Calculated properties

Within r²SCAN, Ni in an interstitial position (Ni_i) in m-hafnium(IV) oxide (charge 0, atom: O with 1 Ni at 1.87 Å and 3 Hf at 2.09 to 2.21 Å, 1.9 Å from the defect) is found to have an O Bader charge q (ground state) of -1.26 e and a change in O Bader charge relative to the perfect crystal of 0.04 e.
Dissolved Co in hafnium metal (space group P63/mmc) was studied in r²SCAN (remark: this method missed its lab check on differences between solutes; this route is in doubt), where its activation energy for vacancy-mediated diffusion at equilibrium, referenced to the most stable site equals 3.26 eV.
the gas-phase electron-impact dissociative ionization C2H3 + e⁻ → H⁺ + CH2C + 2e⁻ (parent molecule: vinyl radical) was studied in r²SCAN-D4//ωB97X-D3(BJ) (remark: not checked against measurements), where its thermodynamic energy threshold E_thr at 0 K equals 17.26 eV.
H_i in a-Ga-Zn-O (Ga:Zn = 5:1) (174-atom sample no. 8) was studied in HSE06 (relaxed in HSE06) + transition-state theory with r²SCAN prefactors (remark: a learned potential made the glass; the activation energy is too high, to judge by measurements), where its log10 D (cm²/s) at 100 °C, E_F at the CBM, with trapping in charge state -1 equals -18.7, its log10 D (cm²/s) at 200 °C, E_F at the CBM, with trapping in charge state -1 equals -14.9, its log10 D (cm²/s) at 300 °C, E_F at the CBM, with trapping in charge state -1 equals -12.4 and its log10 D (cm²/s) at 400 °C, E_F at the CBM, with trapping in charge state -1 equals -10.7.
The reaction [C7H17NO2Si]H* + Ru(EtCp)2 → [C7H17NO2Si]Ru(EtCp)* + EtCpH (Ru(EtCp)2 = bis(ethylcyclopentadienyl)ruthenium) at a full inhibitor layer of (3-aminopropyl)triethoxysilane (bound by APTES + H* → SiC7H18NO2* + C2H6O; 1.4 per nm²), less one molecule per cell, on amorphous SiO2 surface with an OH density of 4.1 nm⁻² (1.45 nm² cell, gas at 10 Pa) was studied in transition-state theory on rev-vdW-DF2//r²SCAN+rVV10 (remark: not checked against measurements; an unconfirmed saddle; one patch of a glass that a learned potential made; the slab has a lower form; with estimated vibrations), where its log10 of the forward rate constant from the adsorbed state (s⁻¹) at 250 °C equals -17.0.
Within r²SCAN-D4//PBE0-D3(BJ), the gas-phase reaction Ru(CO)4(SMe2) → Ru(CO)3(SMe2) + CO (remark: this method missed its lab check) is found to have a bond dissociation enthalpy at 298 K of 132.7 kJ mol⁻¹.
Within r²SCAN+rVV10//rev-vdW-DF2, the reaction MoF5* + B* → MoF4* + BF* on Mo(110) precovered with 23.2 B per nm² (1.12 nm² cell) (remark: this method puts whole depositions too far uphill; a ligand has nearly left the adsorbed molecule; an adsorbed state may be short-lived) is found to have a reaction energy relative to isolated adsorbed species, without coadsorbate interactions of -1.21 eV.
An O atom (neighbours Ga at 1.81 Å (which has 4 O), Ga at 1.87 Å (4 O), In at 2.23 Å (6 O)) in InGaZnO4 (amorphous, low density, 5.24 g/cm³) (defect-free, quenched sample 3, 1 eV broadening, energy scale calibrated to ZnO's measured peak) was studied in LAK with a full core hole on r²SCAN geometries (remark: such values missed their lab check; a learned potential made the glass), where its O K-edge absorption onset at a cross section of 0.25 Mb equals 532.22 eV, its absorption-weighted mean photon energy ⟨E⟩ at the O K edge from 528 to 548 eV equals 538.46 eV, its O K-edge XANES peak energy (peak 1 of 2) equals 536.2 eV and its O K-edge XAS peak position (peak 2 of 2) equals 546.0 eV.
Within B2GP-PLYP-D3(BJ)//ωB97X-D3(BJ), the gas-phase electron-impact dissociative ionization MoH2F2 + e⁻ → F⁺ + MoH2F + 2e⁻ (remark: not checked against measurements; a ground state's spin is unsure) is found to have a thermodynamic energy threshold E_thr at 0 K of 22.75 eV.
surface-bound CCCC on aluminum-terminated θ-CuAl2(001) was studied in RPBE//rev-vdW-DF2 (remark: the same calculation in rev-vdW-DF2 missed its lab check), where its E_form using CH4 gas and H2 gas as references equals 8.17 eV.
Within CCSD(T)//ωB97X-D3(BJ), the dissociative (e,2e) reaction of gas-phase MnF leading to F⁺ and atomic Mn (remark: not checked against measurements) is found to have a thermodynamic energy threshold E_thr at 0 K of 21.94 eV.
Within r²SCAN (VASP), As on Si's site at the coherent twin boundary on (111) in Si (space group Fd-3m) (charge +1) is found to have a QTAIM charge of As in the site adjacent to the fault plane of -1.1 e, a closest arsenic–silicon contact at the position nearest the plane of the fault of 2.423 angstrom, an off-center displacement of As at the site closest to the fault plane of 0.00 angstrom, a Bader charge on As in the bulk-like region far from the fault of -1.1 e, a shortest nearest-neighbour distance d(As–Si) at a site remote from the fault of 2.423 angstrom and an As off-site displacement (far from the fault plane) of 0.00 angstrom.
Within RPBE//rev-vdW-DF2, SiCl2 on Ni(111) (remark: the same calculation in rev-vdW-DF2 missed its lab check) is found to have a binding energy to the surface (negative if bound) of -2.00 eV and a formation energy taking HCl(g), SiH4(g) and H2(g) as reference states of -2.08 eV.
Within rev-vdW-DF2, MoO(H2O)(NH)* on the Mo/N-terminated β-Mo2N(001) surface is found to have a longest O–H bond in the adsorbed species of 0.99 angstrom.
Within optB88-vdW//rev-vdW-DF2, the step in which adsorbed CH3CN and adsorbed O react to give adsorbed CH2CN and adsorbed OH on Cu(111) (remark: not checked against measurements) is found to have a reaction energy relative to isolated adsorbed species, without coadsorbate interactions of 0.02 eV.
Within ωB97X-D3(BJ), gaseous SiCl4(NHMe2) (name: tetrachloro(dimethylamine)silicon) is found to have a zero-point energy of 2.851 eV.
Within HSE06 on r²SCAN geometries, an H atom (neighbours Zn at 1.77 Å (which has 3 O), In at 1.87 Å (5 O); nearest O at 2.55 and 2.69 Å) at an O vacancy holding one H (charge +1; as H on metal; the missing O was bonded to 3 In and 1 Zn; nearest metals Zn at 2.0 Å, In at 2.1 Å, In at 2.2 Å, In at 2.7 Å and Zn at 2.8 Å) in amorphous In-Zn oxide (In:Zn = 1:3) (remark: such values missed their lab check, which had only other elements; a learned potential made the glass) is found to have a quadrupolar coupling C_Q(²H) of 0.047 MHz and an asymmetry η_Q of the quadrupole coupling tensor of 0.63.
Os on Si's site in β-Si3N4 (space group P63/m) (net spin 2 μB at charge -4 and 1 μB at charge -5, in a metastable form at charge -4) was studied in HSE06 (remark: one charge is never the lowest (negative U); an unsure charge correction; such barriers missed their lab check, and real ones can be far lower), where its classical thermal barrier for electron capture from the 1D configuration-coordinate model, starting charge state -4 equals 0.28 eV and its Marcus activation energy for electron capture by the defect in charge state -4 equals 0.31 eV.
the second transition state for Si–N bond cleavage in Si(NH2)3-NHSi(CH3)3 (SiCN cluster model) by H3PO4 in aqueous solution (3 further explicit waters, etchant at 1 mol/L, associative path; at this point: 2 H transfers) was studied in B3LYP-D4/C-PCM, where its length of the Si–N bond to the leaving group equals 1.774 angstrom and its unsigned wavenumber of the imaginary mode equals 641 1/cm.
Within harmonic transition-state theory on RPBE//rev-vdW-DF2, the dissociation of SiH2Cl* into SiHCl* and H* on Si-terminated hexagonal MoSi2(10-11) (remark: a pose with a barely broken bond is lower; no saddle, as the path falls straight to the products) is found to have a log10 of the forward rate coefficient in s⁻¹ at 200 °C of 12.4, a log10 of the forward rate coefficient in s⁻¹ at 300 °C of 12.3 and a log10 of the forward rate coefficient in s⁻¹ at 400 °C of 12.3.
Within ωB97M-V//ωB97X-D3(BJ), the gas-phase dissociative electron attachment e⁻ + Si(CH2tBu)(OMe)3 → Si(OMe)3⁻ + CH2tBu (remark: not checked against measurements) is found to have a thermodynamic energy threshold E_thr at 0 K of 2.60 eV.
Within rev-vdW-DF2//r²SCAN+rVV10, the reaction AlCl3* + TMEDA(g) → AlCl3(TMEDA)* (TMEDA = tetramethylethylenediamine) at a top Al atom (originally bonded to 3 O) on clean a-Al2O3 (1.11 nm² cell) (remark: not checked against measurements; a state may be metastable; one patch of a glass that a learned potential made) is found to have an energy of reaction for ligand uptake of -1.00 eV.
a Ga dangling bond (backed by two As and one O) near the interface of Al2O3 on Ga-terminated GaAs(001) (0.5 Å into the GaAs from interface 2, the lower cation-terminated (001) face of GaAs against Al2O3, total charge +1, reaction: Ga-H + H in a bond of the channel → bare Ga + H2) was studied in r²SCAN + harmonic transition-state theory (remark: one path at one site in one model; the bonds that change differ from those named; the reactants have a lower arrangement; only H's modes are counted; no tunnelling; not checked against measurements), where its ratio of forward rate constants for H and D, k_f(H)/k_f(D), at 125 °C equals 2.3 and its ratio of forward rate constants for H and D, k_f(H)/k_f(D), at 400 °C equals 1.8.
Co(PF3)2(ads) → Co(PF3)(ads) + PF3(ads) on Co(0001) was studied in harmonic transition-state theory on optB88-vdW//rev-vdW-DF2 (remark: the same calculation in rev-vdW-DF2 missed its lab check on barriers; a bond is so stretched that an adsorbate may be little more than its pieces; a ligand is bound by another atom than usual; the saddle is mainly another motion than the bond's breaking; further bonds break past the saddle), where its log10 of the forward rate coefficient in s⁻¹ at 200 °C equals 10.6, its log10 of the forward rate coefficient in s⁻¹ at 300 °C equals 10.9, its log10 of the forward rate coefficient in s⁻¹ at 400 °C equals 11.2 and its lg(k_rev/s⁻¹) at 300 °C, site-normalised, unit coverages equals 9.9.
the gas-phase ion-pair formation e⁻ + IrCp(C2Me2) → Ir(C2Me2)⁺ + Cp⁻ + e⁻ (C2Me2: 2-butyne) was studied in r²SCAN-D4//ωB97X-D3(BJ) (remark: not checked against measurements; a ground state's spin is unsure), where its thermodynamic energy threshold E_thr at 0 K equals 9.89 eV.
Within HSE06, extra O atom at an interstitial site near the amorphous Al2O3/amorphous InGaZnO4 interface (2.3 Å into the amorphous InGaZnO4 from interface 1, bonded to 2 O at charge +2, bonded to 2 Ga + 1 Zn at charge -2) (remark: one site in one model; a metastable level; includes a wider rearrangement of the stack; this method missed its lab check; includes rebonding) is found to have a configuration coordinate displacement ΔQ for the +2/+1 transition of 26.1 amu^½ Å.
Within RPBE//rev-vdW-DF2, the reaction Ru(cymene)(chd)* → Ru(cyclo[CH2CHCHCHCHCH])(cymene)* + H* on Ru(0001) precovered with 3.8 NH per nm² (1.59 nm² cell, chd: 1,3-cyclohexadiene, cymene: p-cymene) (remark: the reactant is unbound in this method, so this means little) is found to have an intrinsic activation energy of the surface step, from the adsorbed reactant of 1.70 eV.
Co on the vanadium site (Co_V) in vanadium aluminium carbide (space group P63/mmc) was studied in r²SCAN (remark: not checked against measurements), where its dissolution energy of Co with elemental bulk Co and V as reference states equals 1.77 eV.
the gas-phase reaction Si(OiPr)4 → Si(OH)(OiPr)3 + propene was studied in transition-state theory on r²SCAN-D4//PBE0-D3(BJ) (remark: not checked against measurements), where its log10(k∞/s⁻¹) at 200 °C equals -11.2, its log10(k∞/s⁻¹) at 300 °C equals -6.7 and its log10(k∞/s⁻¹) at 400 °C equals -3.5.
Within LDA, anatase TiO2 with 2 In for Ti and 2 F for O in 8 formula units (lowest arrangement found, stress-free) (remark: the same calculation in r2SCAN+rVV10 missed its lab check; these methods wrongly put other TiO2 phases below rutile) is found to have an energy relative to rutile of 23.0 meV per formula unit.
Within PBE0-D3(BJ)//ωB97X-D3(BJ), the gas-phase electron-impact dissociative ionization SnCl2(NH2)2 + e⁻ → Cl⁺ + SnCl(NH2)2 + 2e⁻ (remark: not checked against measurements) is found to have a thermodynamic energy threshold E_thr at 0 K of 16.67 eV.
Within ωB97X-D3(BJ), gaseous NbO(OH)2⁻ (singlet, anion of: dihydroxooxoniobium) is found to have a min. Nb-O distance (centre to ligand) of 1.726 angstrom, a longest centre–ligand distance r_max(Nb–O) of 1.968 angstrom, a smallest angle subtended at niobium by two bonded oxygen atoms of 117 ° and a largest ∠O–Nb–O of 126 °.